We ran PBEsol on V$_2$STe$_2$ in P$\bar{6}$m2 (shear strain of +3.6% between the [1$\bar{1}$00] and [11$\bar{2}$0] directions) and found that its spin polarisation near the Fermi level is -51.68 %, its maximum local spin moment is 1.088 μ_B, its E(ε) − E(0) is 1.431 meV/atom and its stress in shear is 0.724 GPa. When V3PdHg8 in P4/mmm is calculated with PBE, the spin polarisation near the Fermi level is 32.60 % and the maximum local spin moment is 2.793 μ_B. We ran optB88-vdW on AsVSe$_4$ in P$\bar{6}$m2 and found that its spin polarisation near the Fermi level is -23.66 % and its maximum local spin moment is 1.094 μ_B. We ran PBE on PdFeMn$_6$ in Pm$\bar{3}$ (remark: not the ground state) and found that its spin polarisation near the Fermi level is 10.02 %, its maximum local spin moment is 1.246 μ_B, its arithmetic mean of the Voigt and Reuss shear moduli is 77.43 GPa, its Hill-averaged Young's modulus is 209.3 GPa, its C$_{11}$ is 423.1 GPa and its C$_{12}$ is 140.7 GPa. We ran PBE on Sn$_2$Mn$_5$ScC$_2$ in I4/mmm and found that its spin polarisation near the Fermi level is -34.83 % and its maximum local spin moment is 2.792 μ_B. When AlFe$_3$Ge in Pm$\bar{3}$m is calculated with PBEsol, the spin polarisation near the Fermi level is -66.44 % and the maximum local spin moment is 1.996 μ_B. We ran PBE on MnCoPd3Cu3 in Pmm2 and found that its spin polarisation near the Fermi level is -63.55 % and its maximum local spin moment is 3.918 μ_B. We ran SCAN on MnRh in Pm-3m and found that its spin polarisation near the Fermi level is 72.09 % and its maximum local spin moment is 3.703 μ_B. Experiment gives MnRh (tetragonal CuAu (L1_0) type, P4/mmm) an ordered moment of 2.3 μB (for Mn, 77 K, neutron diffraction). We ran PBEsol on OsZrBa$_2$O$_6$ in Fm$\bar{3}$m (at a pressure of 1.5 GPa) (remark: doubtful: the average over energy may be far from the value at the Fermi level itself, and can even change the other way) and found that its spin polarisation near the Fermi level is -50.45 %. We ran optB88-vdW on Ni$_9$LaMg$_2$ in R$\bar{3}$m (+1% (0001) biaxial strain, out-of-plane dimension fixed) (remark: doubtful) and found that its spin polarisation near the Fermi level is -18.93 %. We ran PBE on Ni$_3$CdO$_4$ in Pm$\bar{3}$m (+0.5% uniaxial strain parallel to [111]) (remark: doubtful) and found that its spin polarisation near the Fermi level is -60.42 % and its maximum local spin moment is 1.662 μ_B. We ran PBEsol on an atomically thin sheet of VPBr (under an in-plane biaxial strain of +2%) (remark: doubtful) and found that its spin polarisation near the Fermi level is -6.28 %. We ran LDA on V2NbHfO8 in P2/m and found that its spin polarisation near the Fermi level is 81.41 % and its maximum local spin moment is 1.266 μ_B. We ran PBE on MoCoSr$_2$O$_6$ in Fm$\bar{3}$m (at a pressure of 4.5 GPa) (remark: doubtful) and found that its spin polarisation near the Fermi level is -2.01 % and its maximum local spin moment is 1.297 μ_B. We ran PBE on NiFeMnO$_4$ in Imma (remark: doubtful: the average over energy may be far from the value at the Fermi level itself, and can even change the other way) and found that its spin polarisation near the Fermi level is 79.92 %. We ran PBE on Al$_2$CoNb in P4/mmm (remark: doubtful) and found that its spin polarisation near the Fermi level is -20.91 % and its maximum local spin moment is 0.584 μ_B. We ran PBE on Bi$_2$DyO$_4$F in P4/mmm and found that its spin polarisation near the Fermi level is -98.86 % and its maximum local spin moment is 4.831 μ_B. When NiCo$_2$Li$_3$O$_6$ in C2/m (-1.6% biaxial strain parallel to (001)) is calculated with PBEsol, the spin polarisation near the Fermi level is 39.73 %, the maximum local spin moment is 0.810 μ_B, the E(ε) − E(0) is 3.917 meV/atom and the mean in-plane normal stress in the tension-positive convention is -4.640 GPa. We ran PBEsol on Ag$_3$Ni$_3$Fe$_2$ in P4mm (remark: doubtful) and found that its spin polarisation near the Fermi level is -76.68 %. We ran PBEsol on CoLi$_2$GeO$_4$ in P2/m (+2% uniaxial deformation along [010], cell otherwise fixed) and found that its spin polarisation near the Fermi level is -99.83 %, its maximum local spin moment is 2.479 μ_B, its E(ε) − E(0) is 3.312 meV/atom and its tension-positive uniaxial stress is 6.037 GPa. When Co$_2$Fe$_3$ in Fmmm (+2.25% biaxial strain parallel to (001)) is calculated with PBEsol, the spin polarisation near the Fermi level is -45.78 %, the maximum local spin moment is 2.477 μ_B and the mean in-plane normal stress in the tension-positive convention is 7.002 GPa. We ran PW91 on Fe$_2$SeTe in P$\bar{3}$m1 and found that its spin polarisation near the Fermi level is -50.34 % and its maximum local spin moment is 3.162 μ_B. When FeMn$_2$Te$_3$ in R$\bar{3}$c is calculated with PBEsol (remark: doubtful), the spin polarisation near the Fermi level is -38.75 %. We ran PBEsol on SnHgCe in P6$_3$mc and found that its spin polarisation near the Fermi level is 66.94 % and its maximum local spin moment is 0.857 μ_B.